dicobalt hexacarbonyl tert-butylacetylene adsorbed on Si(100)-(2×1), with one OH and one H on each dimer, and every OH on the same side of the row, coverage 0.42 per nm², intact by HSE06-D3//r2SCAN+rVV10 (remark: not checked against measurements) -> adsorption energy E_ads (negative = exothermic) -0.83 eV
SiF4 adsorbed on the amorphous Al2O3 surface carrying 7.2 OH per square nanometre, coverage 0.90 per nm², intact by r2SCAN+rVV10 (remark: not checked against measurements; one small patch, and a learned potential made the glass; the surface is metastable, as it has a lower form; a bond of the surface opens) -> adsorption energy E_ads (negative = exothermic) -1.22 eV
NO2 adsorbed on α-cristobalite SiO2(101) with 4.9 single silanols per nm², coverage 0.61 per nm², intact by RPBE-D3//r2SCAN+rVV10 (remark: the same calculation in r2SCAN+rVV10 missed its lab check) -> adsorption energy E_ads (negative = exothermic) -0.18 eV
NH3 adsorbed on a clean amorphous HfO2 surface, coverage 0.84 per nm², intact by ωB97M-V//r2SCAN+rVV10 (remark: not checked against measurements; one small patch, and a learned potential made the glass) -> adsorption energy E_ads (negative = exothermic) -1.89 eV
CH4 adsorbed on the Ru (0001) facet by optB88-vdW//rev-vdW-DF2 (remark: the same calculation in rev-vdW-DF2 missed its lab check) -> E_ads (negative if bound) -0.16 eV
BH2Cl adsorbed on the W (110) facet by r2SCAN+rVV10//rev-vdW-DF2 (remark: the same calculation in rev-vdW-DF2 missed its lab check) -> E_ads (negative if bound) -3.21 eV, formation energy w.r.t. BH3(g) + HCl(g) + H2(g) -4.15 eV
BCl3 adsorbed on bare CoSi2(111), ending in a Si-Co-Si trilayer, coverage 0.91 per nm², intact by rev-vdW-DF2 (remark: not checked against measurements; at best metastable, as a reacted form is lower in r2SCAN+rVV10) -> adsorption energy E_ads (negative = exothermic) -0.43 eV
Al(Me-amd)(C2H5)2 on CoAl(110) terminated by both Al and Co, Me-amd: N,N'-dimethylacetamidinate by r2SCAN+rVV10//rev-vdW-DF2 (remark: the same calculation in rev-vdW-DF2 missed its lab check; the slab's lower magnetic state isn't used) -> E_ads (negative if bound) -2.20 eV, formation energy referenced to solid Al and gas-phase CH4, NH3 and H2 4.82 eV
adsorbed HfI4 on clean Pnma NiSi(010), with b the shortest cell edge, coverage 0.89 per nm², intact by r2SCAN+rVV10 (remark: not checked against measurements; partly dissociated, with a bond stretched by over 18%; the thin slab distorts; the surface is metastable, as it has a lower form; at best metastable, as a reacted form is lower in r2SCAN+rVV10) -> adsorption energy E_ads (negative = exothermic) -2.99 eV
SiMe3(NHSiMe3) adsorbed on hydroxylated rutile SnO2(110), with 4.7 terminal OH and 4.7 bridging OH per nm², coverage 0.78 per nm², intact by ωB97M-V//r2SCAN+rVV10 (remark: not checked against measurements; depends on the slab's thickness) -> adsorption energy E_ads (negative = exothermic) -0.83 eV
Al(C2H5)3 adsorbed on Al/Sc-terminated Al3Sc(111) precovered with 16.4 Al per nm², 1.16 nm² cell by r2SCAN+rVV10//rev-vdW-DF2 (remark: the same calculation in rev-vdW-DF2 missed its lab check on clean surfaces; the surface itself rearranges; an adsorbed state may be short-lived) -> E_ads (negative if bound) -1.47 eV, ΔE_ads relative to the clean surface (positive = weaker adsorption) -0.01 eV
AlF2I/Al3Ta(110) (Al-terminated) by r2SCAN+rVV10//rev-vdW-DF2 (remark: the same calculation in rev-vdW-DF2 missed its lab check) -> E_ads (negative if bound) -2.78 eV, formation energy referenced to solid Al and gas-phase HF, HI and H2 -6.25 eV
atomic N adsorbed on β-Si3N4(0001) with 6.0 F and 6.0 NH per nm², coverage 0.67 per nm² by RPBE-D3//r2SCAN+rVV10 (remark: not checked against measurements; a bond of the surface opens) -> adsorption energy E_ads (negative = exothermic) -1.48 eV, E_ads (vs. ½ N2) 3.58 eV
HNMe2 adsorbed on fluorinated monoclinic ZrO2(-111), with 18.0 F per nm², coverage 0.75 per nm², intact by rev-vdW-DF2//r2SCAN+rVV10 (remark: not checked against measurements; the surface is metastable, as it has a lower form; a bond of the surface opens) -> adsorption energy E_ads (negative = exothermic) -1.18 eV
HCl adsorbed on fluorinated rutile TiO2(110), with 5.2 terminal F and 5.2 bridging F per nm², coverage 0.87 per nm², intact by RPA@PBEsol//r2SCAN+rVV10 (remark: not checked against measurements; depends on the slab's thickness; the surface is metastable, as it has a lower form) -> adsorption energy E_ads (negative = exothermic) -0.15 eV
Al(CH3CH(CH2)CH3)3 adsorbed on Al-terminated θ-CuAl2(001) precovered with 1.1 acac per nm², 1.83 nm² cell, acac: acetylacetonate by r2SCAN+rVV10//rev-vdW-DF2 (remark: the same calculation in rev-vdW-DF2 missed its lab check on clean surfaces; the surface itself rearranges) -> E_ads (negative if bound) -1.65 eV
bromine adatom on the Si-terminated (111) facet of C54-type TiSi2 already carrying 17.6 adsorbed Si atoms per nm², 1.36 nm² cell by optB88-vdW//rev-vdW-DF2 (remark: the same calculation in rev-vdW-DF2 missed its lab check on clean surfaces; the surface itself rearranges; the layer rearranges into a lower form than its reference; the layer has a lower arrangement that the search missed; the search may have missed a lower arrangement of the layer) -> E_ads (negative if bound) -3.55 eV, ΔE_ads relative to the clean surface (positive = weaker adsorption) -0.71 eV
SiCl4 adsorbed on the Rh (111) facet by optB88-vdW//rev-vdW-DF2 (remark: the same calculation in rev-vdW-DF2 missed its lab check) -> E_ads (negative if bound) -0.65 eV, formation energy w.r.t. HCl(g) + SiH4(g) + H2(g) -3.91 eV
Si3H8 adsorbed on Si-terminated tetragonal MoSi2(112) precovered with 12.1 O per nm², 1.24 nm² cell by optB88-vdW//rev-vdW-DF2 (remark: the same calculation in rev-vdW-DF2 missed its lab check on clean surfaces; the surface itself rearranges; the layer has a lower arrangement that the search missed; may include a further rebuilding of the surface) -> E_ads (negative if bound) -0.93 eV
HCHO adsorbed on the clean Cu(111) surface, coverage 1.14 per nm², intact by RPBE (remark: the same calculation in r2SCAN+rVV10 missed its lab check) -> adsorption energy E_ads (negative = exothermic) 0.32 eV
atomic Cl adsorbed on Ge(111), with one Cl on each top Ge atom, coverage 0.80 per nm² by r2SCAN+rVV10 (remark: not checked against measurements; a self-trapped state could be lower; the gap nearly closes, so it's sensitive to the cell and method; a bond of the surface opens) -> adsorption energy E_ads (negative = exothermic) -0.99 eV, E_ads (vs. ½ Cl2) 0.32 eV
HCl on GaAs(100) (2×2) with As dimers each bearing a single H, coverage 0.78 per nm², intact by r2SCAN+rVV10 (remark: not checked against measurements) -> adsorption energy E_ads (negative = exothermic) -0.33 eV
AlCl3 on the clean bixbyite In2O3(111) surface, coverage 0.56 per nm², intact by r2SCAN+rVV10 (remark: not checked against measurements; counts from the monomer, though the vapour can be largely dimers) -> adsorption energy E_ads (negative = exothermic) -3.35 eV
EtI adsorbed on Co(0001), with a full layer of H in fcc hollows, coverage 1.19 per nm², intact by r2SCAN+rVV10 (remark: not checked against measurements) -> adsorption energy E_ads (negative = exothermic) -0.42 eV